Calculated properties

[r²SCAN with HSE06 band edges] HfO4Zr in P-1, cerium substituting for zirconium (Ce_Zr), chemically ordered alloy, growth conditions giving the lowest formation energy, Δμ(Ce) = -8.97 eV, Δμ(Zr) = -9.04 eV with respect to elemental Ce and Zr (remark: not checked against measurements): defect formation energy ΔH_D,q (q = 0, E_F = E_V) = 0.88 eV, defect formation energy ΔH_D,q (q = -1, E_F = E_V) = 4.64 eV, formation energy with the Fermi level at midgap = 0.88 eV
[r²SCAN with HSE06 band edges] MgO2Zn in Pmc2_1, phosphorus substituting for oxygen (P_O), ordered alloy structure, 2a position with a local environment of 2 Mg and 2 Zn at distances averaging 1.98 Å, growth conditions minimizing the defect formation energy, μ − μ(element) = -1.41 eV for P and -3.28 eV for O (remark: the host itself is unstable; the chemical potentials are unsure; not checked against measurements): defect formation energy ΔH_D,q (q = +2, E_F = E_V) = 0.76 eV, defect formation energy ΔH_D,q (q = +1, E_F = E_V) = 2.45 eV, defect formation energy ΔH_D,q (q = 0, E_F = E_V) = 4.36 eV, defect formation energy ΔH_D,q (q = -1, E_F = E_V) = 7.18 eV, formation energy with the Fermi level at midgap = 4.36 eV
[r²SCAN with HSE06 band edges] AlInP2 in P-4m2, molybdenum substituting for aluminum (Mo_Al), at the chemical-potential limit giving the lowest formation energy, Δμ(Mo) = -1.16 eV, Δμ(Al) = -1.24 eV (elemental references) (remark: not checked against measurements): defect formation energy ΔH_D,q (q = +3, E_F = E_V) = 2.08 eV, defect formation energy ΔH_D,q (q = +2, E_F = E_V) = 1.56 eV, defect formation energy ΔH_D,q (q = +1, E_F = E_V) = 1.55 eV, defect formation energy ΔH_D,q (q = 0, E_F = E_V) = 2.80 eV, defect formation energy ΔH_D,q (q = -1, E_F = E_V) = 4.52 eV, defect formation energy ΔH_D,q (q = -2, E_F = E_V) = 7.20 eV
[r²SCAN with HSE06 band edges] Ga3AlP4 in P-43m, La on Al's site, an ordered alloy, in the growth that favours it most, with chemical potentials relative to the elements of -2.62 eV for La and -0.49 eV for Al (remark: not converged with the cell's size; the defect may not keep this charge in a larger cell; not checked against measurements): defect formation energy ΔH_D,q (q = -1, E_F = E_V) = 5.75 eV, defect formation energy ΔH_D,q (q = -2, E_F = E_V) = 8.56 eV
[r²SCAN with HSE06 band edges] Al2MgO4 spinel, calcium substituting for magnesium (Ca_Mg), at the chemical-potential limit giving the lowest formation energy, Δμ(Ca) = -0.94 eV, Δμ(Mg) = -0.46 eV (elemental references) (remark: not checked against measurements): defect formation energy ΔH_D,q (q = 0, E_F = E_V) = 1.19 eV, formation energy with the Fermi level at midgap = 1.19 eV
[r²SCAN+rVV10 with HSE06 band edges + a hydrogenic model with r²SCAN's band mass] As2Se3 in C2/m, lead substituting for arsenic (Pb_As), 4i site, CN = 3 (Se), d_avg = 2.47 Å, optimal growth limit for incorporation, with μ_Pb − μ_Pb(elemental) = -1.33 eV and μ_As − μ_As(elemental) = -0.31 eV (remark: not checked against measurements): defect formation energy ΔH_D,q (q = 0, E_F = E_V) = 0.65 eV
[r²SCAN+rVV10 with HSE06 band edges + a hydrogenic model with r²SCAN's band mass] galena (PbS) in Fm-3m, Gd on Pb's site, in the growth that favours it most, with chemical potentials relative to the elements of -4.04 eV for Gd and 0 eV for Pb (remark: the guest's 4f shell is frozen; not checked against measurements): defect formation energy ΔH_D,q (q = 0, E_F = E_V) = 0.22 eV
[r²SCAN with HSE06 band edges] S3SeZn4 in P-43m, nitrogen substituting for sulfur (N_S), chemically ordered alloy, growth conditions giving the lowest formation energy, Δμ(N) = -1.03 eV, Δμ(S) = -1.97 eV with respect to elemental N and S (remark: not checked against measurements): defect formation energy ΔH_D,q (q = +2, E_F = E_V) = 3.25 eV, defect formation energy ΔH_D,q (q = +1, E_F = E_V) = 3.12 eV, defect formation energy ΔH_D,q (q = -1, E_F = E_V) = 3.16 eV, formation energy with the Fermi level at midgap = 1.64 eV